First-principles data

We ran SCAN+rVV10 on ZnCdMg2S4 (P3m1, #156) and found that its average electron effective mass is 0.24 m0.
When ScSiGe (Cmcm, #63) is calculated with PBEsol, the lattice constant a is 3.697 Å, the b is 10.12 Å, the c-axis length is 5.502 Å, the volumetric mass density is 4.702 g/cm^3 and the mean distance to the closest neighbouring atom is 2.709 Å.
When Cd5HgS5Te (P3m1) (at 2 GPa) is calculated with PBE0 (remark: doubtful: the result may owe much to the strain of another method's geometry), the computed bandgap is 1.04 eV.
When ScNa2SbSe4 (P2/m, #10) is calculated with PET-OMat-S (machine-learned potential) (remark: without LO-TO splitting), the highest optical phonon frequency at Γ is 242 1/cm.